Calculated properties

HSE predicts that substitutional Sn on the Si site in beta-Y2Si2O7 (sublattice concentration 1/6) has a substitution energy of 5.30 eV.
r2SCAN+SOC gives substitutional vanadium on the Ta site in HfZrTa2Ge2 (I4mm) (sublattice concentration 1/10) a density of states within about 0.4 eV of the Fermi energy of 0.458 states/eV per atom.
vdW-DF2 gives the (110) surface of Ir2Ni5Ga (Fmmm) (10.4 Å thick) a density of states within about 0.2 eV of the Fermi energy of 1.486 states/eV per atom.
BEEF-vdW predicts that substitutional Co on the Hg site in wurtzite-stannite Cu2HgSiS4 (sublattice concentration 1/4) (remark: doubtful: it includes the strain energy of another functional's geometry) has a substitution energy of -0.26 eV.
r²SCAN gives GaBi3 (Pm-3m) a density of states within about 0.4 eV of the Fermi energy of 0.509 states/eV per atom.
r²SCAN predicts that a neutral vacant P site (site 1 of 4) in InGa5P6 (R3) (periodic cell with 24 atoms) has an average nearest-neighbor outward relaxation at the defect site of -0.168 Å and a largest displacement of a host atom of 0.834 Å.
HSE gives the (101) surface of Cs2TeCl4I2 (I4/mmm) (6.3 Å thick) a CBM depth below vacuum of 3.30 eV.
HSE predicts that a neutral vacant Cu site in Cu2CdSnS3Se (Cm) (32-atom simulation cell, with respect to the elemental phases) (remark: doubtful: it includes the strain energy of another functional's geometry) has a defect formation enthalpy ΔHf of 1.53 eV.
GGA-PBEsol gives substitutional Cl on the S site (next to 3 In and 1 Rh) in RhIn2S4 (Imma) (sublattice concentration 1/16) a density of states within about 0.4 eV of the Fermi energy of 0.223 states/eV per atom.
SOGGA gives substitutional Cu on the Mg site in MgLa2MnO6 (R-3) (sublattice concentration 1/4) a total magnetic moment per cell of 13 Bohr magnetons and a maximum spin magnetic moment on a single atom of 2.677 Bohr magnetons.
SG4 predicts that Na2ScSbS4 (P2/m) has a Voigt–Reuss–Hill shear modulus of 31.92 GPa, a Young's modulus E in the Hill approximation of 79.16 GPa, an ω_max(Γ) of the simulation cell of 300.3 1/cm, a ν_VRH of 0.240, a polycrystalline longitudinal elastic wave velocity vl of 5.258 km s⁻¹ and a polycrystalline transverse sound velocity of 3.075 km s⁻¹.
r²SCAN predicts that the (110) surface of CdTe (Pnma) (7.9 Å film) has a calculated Eg^dir of 1.721 eV. In the lab, bulk CdTe (β, F-43m) shows a band gap of 1.44 eV (300 K).